Computed values

| Formula | System | Theory | Remark | Result |
|---|---|---|---|---|
| diamond (Fd-3m structure) in which silicon substitutes for 1.56% of the carbon atoms (2.8×10²¹ impurities per cubic centimeter) | periodic arrangement of neutral dopant atoms, cell size and shape as in the undoped r2SCAN bulk | r2SCAN | - | direction-averaged linear strain of the lattice at zero stress 0.842 %; fractional lattice constant change divided by dopant number density 3.04 Å3 |
| Cl-doped γ-InSe (space group R3m), 6.25% Cl on the Se sublattice, 1.1×10²¹ cm⁻³ | bulk layered crystal, periodic array of neutral dopants, site beside 3 In (in its layer's upper half, along z), at the undoped r2SCAN+rVV10 lattice | r²SCAN+rVV10 | not checked against measurements; rough, as the carriers share unlike valleys | direction-averaged linear strain of the lattice at zero stress 0.039 %; eigenstrain along the c axis 0.020 %; stress-free strain perpendicular to c 0.049 %; fractional lattice constant change divided by dopant number density 0.37 Å3; calculated ΔEg from dopant-induced strain only -0.006 eV |
| SiGe (F-43m) with Pb on 1.56% of the Si sites (3.7×10²⁰ cm⁻³) | ordered alloy, periodic array of neutral dopants, at the undoped r2SCAN lattice | r2SCAN | not checked against measurements | direction-averaged linear strain of the lattice at zero stress 0.193 %; fractional lattice constant change divided by dopant number density 5.28 Å3; calculated ΔEg from dopant-induced strain only 0.009 eV |
| P63mc phase of GaN incorporating 2.7×10²¹ Bi atoms per cm³ in place of 6.25% of its N atoms | periodic arrangement of neutral dopant atoms, cell size and shape as in the undoped r2SCAN bulk | r2SCAN | not checked against measurements | direction-averaged linear strain of the lattice at zero stress 2.543 %; eigenstrain along the c axis 2.874 %; stress-free strain perpendicular to c 2.377 %; fractional lattice constant change divided by dopant number density 9.26 Å3; calculated ΔEg from dopant-induced strain only -0.528 eV |
| ZnTe (F-43m) with As on 6.25% of the Te sites (1.1×10²¹ cm⁻³) | periodic array of neutral dopants, at the undoped r2SCAN+rVV10 lattice | r2SCAN | not checked against measurements | direction-averaged linear strain of the lattice at zero stress -0.548 %; fractional lattice constant change divided by dopant number density -4.93 Å3; calculated ΔEg from dopant-induced strain only 0.084 eV |
| BP (F-43m) with a substitutional cadmium concentration of 2.7×10²¹ cm⁻³ (6.25% of the boron sublattice) | periodic arrangement of neutral dopant atoms, cell size and shape as in the undoped r2SCAN bulk | r2SCAN | not checked against measurements | direction-averaged linear strain of the lattice at zero stress 1.820 %; fractional lattice constant change divided by dopant number density 6.80 Å3; calculated ΔEg from dopant-induced strain only 0.075 eV |
| BAs (F-43m) with a substitutional beryllium concentration of 2.3×10²¹ cm⁻³ (6.25% of the boron sublattice) | periodic arrangement of neutral dopant atoms, cell size and shape as in the undoped r2SCAN bulk | r2SCAN | not checked against measurements | direction-averaged linear strain of the lattice at zero stress 0.407 %; fractional lattice constant change divided by dopant number density 1.78 Å3; calculated ΔEg from dopant-induced strain only 0.013 eV |
| β-Ga2O3:Ti (C2/m, [Ti] = 6.3×10²⁰ cm⁻³, on 1.67% of Ga sites) | ordered neutral dopants, site coordinated by 6 O, undoped-host r2SCAN lattice | r2SCAN | not checked against measurements | direction-averaged linear strain of the lattice at zero stress 0.085 %; lattice strain along a if the cell were freed 0.056 %; εb, dopant-induced strain along b with the cell relaxed 0.136 %; strain along a×b on full cell relaxation 0.064 %; fractional lattice constant change divided by dopant number density 1.35 Å3; calculated ΔEg from dopant-induced strain only -0.020 eV |